Calculated properties

α-cristobalite SiO2(101) with 4.9 single silanols per nm², loss peak (mostly the antisymmetric C-H stretch of CH3 bonded to Si) in the infrared difference spectrum (after less before, reacting groups only, field normal to the surface, 20 cm-1 line width) of the step O-SiMe3* + ZrCl4 → O-ZrCl3* + SiMe3Cl (earlier: SiMe3(NMe2) binds at O-H and loses NMe2 as HNMe2), 1.6 nm² cell by r2SCAN+rVV10 (remark: such values missed their lab check in r2SCAN+rVV10; the product may have lower forms) → harmonic frequency 3097 cm^-1
hydroxylated monoclinic HfO2(-111), with 2.3 terminal OH and 2.3 bridging OH per nm², Zr atom (in C4H12N2Zr; bonded to 2 N, and to 4 O of the surface) of the adsorbed product of the step O-H* + O-Zr(NMe2)3* → (O)2Zr(NMe2)2* + HNMe2 (earlier: Zr(NMe2)4 binds at O-H and loses NMe2 as HNMe2), coverage 0.76 per nm² by r2SCAN ΔSCF on r2SCAN+rVV10 geometries (remark: its lab check passed, but had no case like this; its calibration, in a metal, may not carry over; the product may have lower forms; less sure for a transition metal in a compound) → Zr 3d5/2 core-level binding energy (CLBE, from the surface's pre-adsorption vacuum level, aligned to one measured peak) 185.55 eV
reaction Ir(MeCp)(chd)* → Ir(MeCp)* + chd* on Ir(211) precovered with 1.6 (MeCp) per nm², 1.82 nm² cell, chd: 1,3-cyclohexadiene by r2SCAN+rVV10//rev-vdW-DF2 (remark: the same calculation in rev-vdW-DF2 missed its lab check on clean surfaces' barriers) → ETS relative to the gas-phase reactant -2.51 eV
thermal ALD of Ru on Ru(10-11) from Ru(cymene)(chd), then O2, then H2, doses: 10 Pa for 2 s then 100 Pa for 10 s then 100 Pa for 10 s, with 5 s purges, chd: 1,3-cyclohexadiene, cymene: p-cymene by a mean-field microkinetic model on r2SCAN+rVV10//rev-vdW-DF2 (worse than guessing on published processes) (remark: this model missed its lab check; the model has no sink for the precursor's carbon, so any that stays limits growth; no sign that the precursor is stable; saturation is unsure, as dense layers rebuild the surface; the window has gaps) → upper temperature limit of the ALD window (scanned from 50 to 400 °C) 400 °C
Co (P63/mmc), free-standing 1.1 nm thick (11-20) film, 9 atomic layers, 300 K, current along [0001] by r2SCAN on rescaled PBEsol geometries (remark: not checked against measurements; a lower magnetic state may have been missed) → ballistic conductance per unit width for a Fermi level shift of -0.2 eV 14.2 G₀/nm, ballistic conductance per unit width for a Fermi level shift of -0.1 eV 14.8 G₀/nm, ballistic conductance per unit width for a Fermi level shift of +0.1 eV 14.4 G₀/nm, ballistic conductance per unit width for a Fermi level shift of +0.2 eV 16.0 G₀/nm
α-Al2O3 (R-3c), C on O's site next to Si on Al's site, charge +1, spin 1, about C1 symmetry by hybrid DFT (HSE06) → combined contribution of all aluminum atoms to the net spin magnetisation 0.17 electrons, combined contribution of all carbon atoms to the net spin magnetisation 1.44 electrons, combined contribution of all oxygen atoms to the net spin magnetisation 0.39 electrons, combined contribution of all silicon atoms to the net spin magnetisation 0.01 electrons
β-Si3N4(0001) with 6.0 OH/nm² and 6.0 NH/nm², band of the antisymmetric Si-C stretch of CH3 bonded to Si (mixed with the rock of CH3 bonded to Si; one mode per cell) at the reacting site after the step O-H* + SiMe3(NMe2) → O-SiMe3* + HNMe2, 1.5 nm² surface cell by rev-vdW-DF2 (remark: not checked against measurements; the product may have lower forms) → IR intensity per cell from the dynamic dipole normal to the surface 0.1 km/mol
aqueous-phase Ti–O bond breaking by the OH⁻ anion in titanium silicate modeled by the Ti(OH)3-OSi(OH)3 cluster, 3 additional explicit water molecules, 1 M etchant, hydrolysis by LC-ωPBE-D3(BJ)/SMD//B3LYP-D4 (remark: this method missed its lab check; the vibrations don't confirm a saddle; includes the metal's uptake of water; the metal may hold too few waters; forms with a further bridge, which can be much lower, were left out) → free energy barrier to Ti–O bond breaking measured from the isolated reactants at 25 °C -16.3 kJ mol⁻¹
amorphous GeSe, one H2 molecule, at one cell's bottleneck, in a ring of 11 Ge and 5 Se atoms, centred 2.08 Å from the nearest atom of the undisturbed glass, closest contact H to Se 2.41 Å by r2SCAN on r2SCAN+rVV10 geometries (remark: not checked against measurements; a learned potential made the glass) → activation energy for permeation, from the gas phase to the top of the easiest path through the glass 0.83 eV, migration energy Em (deepest site to the peak of the lowest-barrier path across the glass) 0.74 eV
bilayer of GaSe-type GaInTe2 (Te-In-Ga-Te from the bottom) on GaSe-type GaInTe2 (Te-Ga-In-Te from the bottom) with its upper layer shifted 5/12 of the cell's long diagonal from AbbA AccA stacking, sites lettered from the bottom, anions in capitals, AbbA BaaB is at 1/3 by r2SCAN+rVV10 (remark: not checked against measurements) → energy relative to AbbA BaaB stacking 10.66 meV per unit cell, van der Waals gap (distance between facing atomic planes) 3.528 Å
orthorhombic Pca2_1 Hf0.5Zr0.5O2 with Al and Ti on 6.25% and 3.12% of the cation sites and compensating V_O on 1.56% of the O sites, zero pressure, one Zr15Hf14Al2TiO63 SQS by DFT-PBEsol (remark: not checked against measurements) → tr(ε∞)/3 5.27
shorted metal-ferroelectric-metal structure of Pca2_1 Hf0.5Zr0.5O2(001) with Mo(110) as top and bottom electrodes, 8 cation planes thick, ordered alloy, bcc Mo strained to fit the film, abrupt single-domain model, polarization counted from cubic fluorite, with Mg in place of all the outermost cations and 1 O removed for each outermost cation at its top interface, polarized away from the top interface by r2SCAN+rVV10 (remark: not checked against measurements; the film became distorted at an interface) → shift in the top-electrode electron injection barrier, referenced to the stoichiometric interface 0.92 eV
an N dangling bond (backed by three Ga) with added F near the interface of SiO2 on the polar faces of GaN, 1.1 Å into the GaN from interface 2, the N face, (000-1), of GaN against SiO2 by DFT (r2SCAN) (remark: one site in one model; the site was built around H, so may be tight; a lower structure may be missing; the passivant doesn't stay bonded at the defect; the defect moves or rebonds away from this site; not checked against measurements) → binding energy (positive if bound) relative to interstitial F 4.9 Å into the GaN, Fermi level at mid-gap of GaN 1.41 eV, energy gained by moving F from an interstitial site 4.9 Å into GaN to the bound site, EF at the conduction-band edge of GaN 0.94 eV
Si0.5Ge0.5(100), with OH on each dimer's Si and H on its Ge, on alternate sides of the row, band of the O-H stretch of OH bonded to Si (3 modes per cell) at the reacting site before the step O-H* + SiMe3(NMe2) → O-SiMe3* + HNMe2, 1.2 nm² cell by DFT-PBEsol (remark: not checked against measurements; one random arrangement of the alloy) → IR intensity per cell from the dynamic dipole normal to the surface 42 km/mol
GaCl3/m-ZrO2(-111) (clean surface), non-dissociative adsorption, θ = 0.75 nm⁻² by rev-vdW-DF2//r2SCAN+rVV10 (remark: not checked against measurements; counts from the monomer, though the vapour can be largely dimers) → adsorption energy (negative if bound) -2.51 eV
Si/InP(110) (single adatom, bare surface) by r2SCAN+rVV10 (remark: not checked against measurements; the adatom is metastable, as it's lower once it enters or rearranges the surface) → adsorption energy relative to the free atom (negative = bound) -2.852 eV
the reaction Al(iPr-amd)I2* → AlI2* + iPr-amd* on Al/Cu-terminated θ-CuAl2(101), iPr-amd: N,N'-diisopropylacetamidinate by harmonic transition-state theory on rev-vdW-DF2 (remark: this method missed its lab check on barriers) → log10 of the forward rate constant in s⁻¹ at 200 °C 9.7, log10 of the forward rate constant in s⁻¹ at 300 °C 10.3, log10 of the forward rate constant in s⁻¹ at 400 °C 10.7, lg(k_rev/s⁻¹) at 300 °C, site-normalised, unit coverages 10.0, log₁₀ of the surface reaction probability per collision from the gas phase at 300 °C 0.0